DFT results

BaMg2P2O8 (space group P-3, no. 147) (-1% biaxial strain parallel to (0001)) was studied in TASK (remark: doubtful), where its orientationally averaged effective hole mass (harmonic average) equals 6.178 m_e.